| formula | space group | functional | result |
|---|---|---|---|
| monoclinic KAlSe2 | C2/c | GGA-PBEsol | mass density 3.198 g/cm^3; mean nearest-neighbor separation 2.631 Å; length of lattice vector a 8.031 Å; b 10.95 Å; cell parameter along the c axis 6.074 Å; interaxial angle β in the conventional cell 119.4 degrees |
| cubic TaNb3Co12 | Im-3m | r²SCAN | mass density 10.38 g/cm^3; mean nearest-neighbor separation 2.545 Å; length of lattice vector a 7.202 Å; average nearest-neighbor distance around Ta (CN = 12) 2.548 Å; average nearest-neighbor distance around Nb (CN = 12) 2.546 Å |
| tetragonal TiNb2Mo5 | I4/mmm | r²SCAN | mass density 9.168 g/cm^3; mean nearest-neighbor separation 2.758 Å; length of lattice vector a 6.369 Å; cell parameter along the c axis 6.370 Å; average nearest-neighbor distance around Ti (CN = 8) 2.758 Å; average nearest-neighbor distance around Nb (CN = 8) 2.758 Å |
| Ag3AuO4 | P-1 | r²SCAN | mass density 8.142 g/cm^3; mean nearest-neighbor separation 2.015 Å; average nearest-neighbor distance around Au (CN = 2) 1.989 Å; average nearest-neighbor distance around Ag (CN = 2) 2.035 Å |
| rhombohedral CuNi2Au3Ag3In6 | R3 | r²SCAN | mass density 10.27 g/cm^3; mean nearest-neighbor separation 2.685 Å; length of lattice vector a 7.766 Å; cell parameter along the c axis 16.58 Å; average nearest-neighbor distance around Ni (CN = 11) 2.817 Å; average nearest-neighbor distance around Cu (CN = 11) 2.838 Å |
| monoclinic Ba4SnPbBi5 | Pm | r²SCAN | mass density 7.475 g/cm^3; mean nearest-neighbor separation 3.274 Å; length of lattice vector a 8.325 Å; b 5.154 Å; cell parameter along the c axis 9.980 Å; interaxial angle β in the conventional cell 95.03 degrees |
| Hf3MoS4Te2Se2 | Cm | r²SCAN | mass density 6.557 g/cm^3; mean nearest-neighbor separation 2.556 Å; length of lattice vector a 12.64 Å; b 7.542 Å; cell parameter along the c axis 7.451 Å; interaxial angle β in the conventional cell 123.3 degrees |
| FeCo2PdB4 | P-1 | GGA-PBEsol | mass density 8.190 g/cm^3; mean nearest-neighbor separation 1.947 Å; length of lattice vector a 3.986 Å; b 5.316 Å; cell parameter along the c axis 6.195 Å; average nearest-neighbor distance around Pd (CN = 7) 2.218 Å |